[HSE06] monoclinic HfO2 (No. 14), Sr–Cu defect pair (Sr_Hf–Cu_i), charge 0, spin 1/2, about C1 symmetry, nucleus: Hf with 7 O at 2.04 to 2.24 Å and 1 Cu at 2.55 Å, 2.55 Å from the atom with the most spin (remark: hardly checked against measurements for such a metal; the isotropic part lacks core polarization): Hf-177 isotropic HFCC = -5.69 MHz, axial part (A∥ − A_iso)/2 of the ¹⁷⁷Hf hyperfine tensor = -0.29 MHz